In3P2Sb (Imm2, No. 44), (100) facet, 8.6 Å film by DFT (PBE) (remark: doubtful: it includes the strain energy of another functional's geometry) -> surface energy 0.43 J/m^2
WGe2 (I4/mmm), (110) surface, 9.4 Å film by DFT (PBEsol) -> surface energy 1.93 J/m^2
LaCuO3 (R-3c), (11-20) surface, 11.0 Å film by DFT-LDA (remark: doubtful: it includes the strain energy of another functional's geometry) -> surface energy 1.26 J/m^2
MgZnSe2 (R3m), (11-20) surface, 12.2 Å film by vdW-DF-cx+U (remark: doubtful: it includes the strain energy of another functional's geometry) -> surface energy 0.54 J/m^2
half-Heusler LuPtBi, (110) facet, 4.6 Å film by DFT (PBE) (remark: doubtful: it includes the strain energy of another functional's geometry) -> surface energy 0.90 J/m^2
Ni3Al4 intermetallic (C2/m, No. 12), (001) facet, 9.1 Å film by EAM (force field) -> surface energy 1.64 J/m^2
wurtzite GaSb (P63mc, No. 186), (10-10) facet, 3.8 Å film by DFT (PBEsol) (remark: doubtful: it includes the strain energy of another functional's geometry) -> surface energy 0.43 J/m^2
Nb3N5 (niobium nitride) (Cmcm, No. 63), (001) facet, 15.5 Å film by PW91 (remark: doubtful: it includes the strain energy of another functional's geometry) -> surface energy 1.44 J/m^2
CoCuAl intermetallic (F-43m, No. 216), (110) facet, 9.8 Å film by MACE-MPA-0 (machine-learned potential) -> surface energy 0.26 J/m^2
hcp K (P63/mmc), (0001) surface, 15.6 Å film by PET-OMAD-S (machine-learned potential) -> surface energy 0.06 J/m^2; vs experimental value: K (bcc, Im-3m): mean surface energy 0.149 J/m²
Zr2TiN3 (zirconium titanium nitride) (I4/mmm, No. 139), (001) facet, 20.3 Å film by r²SCAN+rVV10 (remark: doubtful: it includes the strain energy of another functional's geometry) -> surface energy 1.56 J/m^2
β-SbO2, (110) facet, 7.9 Å film by r2SCAN meta-GGA -> surface energy 1.29 J/m^2
MnCoPd2 intermetallic (Pmmm, No. 47), (110) facet, 6.7 Å film by PET-OMat-S (machine-learned potential) -> surface energy 1.46 J/m^2
Al2PAs (R3m, No. 160), (11-20) facet, 7.9 Å film by DFT-LDA (remark: doubtful: it includes the strain energy of another functional's geometry) -> surface energy 0.97 J/m^2
CuPt-type InGaP2, (11-20) facet, 4.1 Å film by DFT (PBEsol) (remark: doubtful: it includes the strain energy of another functional's geometry) -> surface energy 0.59 J/m^2
Li4PH (I41/a, No. 88), (001) facet, 12.1 Å film by WC (remark: doubtful: it includes the strain energy of another functional's geometry) -> surface energy 0.73 J/m^2
Ti2HfCN2 (Imm2, No. 44), (010) facet, 4.3 Å film by PET-MAD-S 1.6 (machine-learned potential) -> surface energy 1.77 J/m^2
NaCl-type SnSe, (110) facet, 6.3 Å film by DFT-LDA -> surface energy 0.64 J/m^2
FeCoB (Fmmm), (110) surface, 5.3 Å film by r2SCAN meta-GGA (remark: doubtful: it includes the strain energy of another functional's geometry) -> surface energy 2.66 J/m^2
Hf2ZrCN2 (P-3m1, No. 164), (10-10) facet, 5.6 Å film by DFT (PBE) -> surface energy 2.72 J/m^2
hcp Ni, (0001) facet, 10.0 Å film by r2SCAN meta-GGA (remark: doubtful: it includes the strain energy of another functional's geometry) -> surface energy 2.05 J/m^2; vs experimental value: Ni (Fm-3m): mean surface energy 2.28 J/m² (crystal-vapor)
Cr2VAs2I2 (C2/m, No. 12), (001) facet, 18.4 Å film by DFT (PBEsol) -> surface energy 0.10 J/m^2
β-NaFeO2-type MgSiN2, (100) facet, 10.6 Å film by SevenNet-l3i5 (machine-learned potential) -> surface energy 1.90 J/m^2
CuSn4 intermetallic (Ccce, No. 68), (110) facet, 11.1 Å film by DFT (PBEsol) -> surface energy 0.57 J/m^2
HfZrN2 (hafnium zirconium nitride) (Pmmn, No. 59), (100) facet, 6.3 Å film by DFT (PBE) (remark: doubtful: it includes the strain energy of another functional's geometry) -> surface energy 2.52 J/m^2
HfWO4 (hafnium tungsten oxide) (Cmmm, No. 65), (010) facet, 3.5 Å film by r2SCAN meta-GGA (remark: doubtful: it includes the strain energy of another functional's geometry) -> surface energy 1.31 J/m^2
PtCoO2 (R-3m), (11-20) surface, 8.4 Å film by DFT (PBEsol) -> surface energy 1.86 J/m^2
ZrTiSi2 (zirconium titanium silicide) (Pmc21, No. 26), (010) facet, 5.2 Å film by DFT (PBE) -> surface energy 2.25 J/m^2
SnSiO4 (P-421m, No. 113), (100) facet, 9.1 Å film by PET-MAD-S 1.6 (machine-learned potential) -> surface energy 1.08 J/m^2
Ta2O5 (tantalum oxide) (Cmmm, No. 65), (010) facet, 6.5 Å film by DFT (PBE) (remark: doubtful: it includes the strain energy of another functional's geometry) -> surface energy 0.63 J/m^2
Sm-type Li, (11-20) facet, 7.7 Å film by PET-OMat-S (machine-learned potential) -> surface energy 0.47 J/m^2
PdSe (palladium selenide) (P63/mmc, No. 194), (11-20) facet, 7.6 Å film by BLYP (remark: doubtful: it includes the strain energy of another functional's geometry) -> surface energy 0.23 J/m^2